DFT results

We ran binary-encounter-Bethe (BEB) theory on Hartree-Fock orbitals with an ωB97M-V threshold on gaseous TiEt (name: ethyltitanium) (remark: not checked against measurements; Hartree-Fock's electronic state may differ from DFT's) and found that its σ_ion (total, electron impact, 50 eV) is 10.6 Å², its σ_ion (total, electron impact, 70 eV) is 10.8 Å², its σ_ion (total, electron impact, 100 eV) is 10.2 Å², its σ_ion (total, electron impact, 200 eV) is 7.90 Å², its σ_ion (total, electron impact, 500 eV) is 4.60 Å² and its σ_ion (total, electron impact, 1000 eV) is 2.78 Å².
We ran scalar-relativistic r2SCAN on an isolated Cs⁰–Tl⁰ atom pair (lowest electronic state found, relative to the separated-atom limit) (remark: not checked against measurements) and found that its interatomic potential at 0.9 Å is 601.7 eV, its interatomic potential at 1 Å is 382.8 eV and its interatomic potential at 1.1 Å is 247.6 eV.
When a vacancy of Si in beta-Si3N4 (space group P63/m) (charge 0, spin 1, about Cs symmetry, nucleus: N with 3 Si at 1.74 Å, 2.79 Å from the atom with the most spin, mean of 2 alike) is calculated with r2SCAN on HSE06 geometries, the ¹⁴N nuclear quadrupole coupling constant is -2.17 MHz and the integrated spin magnetization in the atom's Voronoi volume is 0.035 electrons.
We ran rev-vdW-DF2 on an ordered monolayer of the thiol C2H6S (R-SH → RS* + H*, R = ethyl, H* on a surface anion) on pristine m-ZrO2(-111) (remark: not checked against measurements; a small difference, which magnifies errors; at one density or more, protons moved, so the layer isn't quite the equation's product) and found that its energy change per molecule added on taking the packing density from 2.25 to 4.51 per nm² (negative if energy is released) is -0.9 eV.